DFT results

Within DFT-r2SCAN, Lu3Ni2O6 [I4/mmm] (on the lattice of La3Ni2O6) (remark: doubtful) is found to have a magnetic moment of 0.12 μ_B/atom.

Within OFR2, hexagonal tricobalt nitride is found to have a magnetic moment of 0.70 μ_B/atom.

Within WC, InPd2Mn [Fm-3m, cubic] (+1.5% biaxial strain in the (001) plane, other dimensions held) is found to have a magnetic moment of 1.07 μ_B/atom.

NiAuO2 [P63/mmc, hexagonal] (on the lattice of AuRhO2) was studied in DFT-r2SCAN, where its magnetic moment equals 0.25 μ_B/atom.

Within HSEsol, manganese aluminum [P4/mmm, tetragonal] is found to have a magnetic moment of 1.83 μ_B/atom.

CaMnSi2O6 [R-3] (-2% uniaxial strain along [11-20]) was studied in DFT-HSE06, where its magnetic moment equals 0.50 μ_B/atom.

Within DFT-PBEsol, WMo2Mn6 [Fmmm, orthorhombic] is found to have a magnetic moment of 0.78 μ_B/atom.

Within DFT-PBEsol, MnCoIrSn [Pmmm] is found to have a magnetic moment of 1.15 μ_B/atom.

Within WC, Ni3In [P63/mmc] is found to have a magnetic moment of 0.11 μ_B/atom.

Within DFT-r2SCAN, Co5Ti [P-62m, hexagonal] (remark: doubtful) is found to have a magnetic moment of 1.03 μ_B/atom.

Within PBEsol+SOC, NiVCaAs2 [I-4m2, tetragonal] (on the lattice of SrVNiAs2) is found to have a magnetic moment of 0.21 μ_B/atom.

ZnCoMn2 [P4mm, tetragonal] (-0.75% biaxial strain in the (100) plane) was studied in rev-vdW-DF2, where its magnetic moment equals 1.61 μ_B/atom.

Within vdW-DF-cx+U, Sn2FeLiO6 [R3, rhombohedral] (remark: not the ground state) is found to have a magnetic moment of 0.50 μ_B/atom.

CuCaF6 [R-3, rhombohedral] (-1.6% biaxial strain in the (0001) plane) was studied in PBEsol+SOC, where its magnetic moment equals 0.12 μ_B/atom.

Hf2Mn2Al3 [P6/mmm] was studied in DFT (LDA) (remark: not the ground state), where its magnetic moment equals 0.48 μ_B/atom.

Within r2SCAN+rVV10, VFeRhPt [Pmmm] (+1% uniaxial strain along [001]) (remark: doubtful) is found to have a magnetic moment of 0.42 μ_B/atom.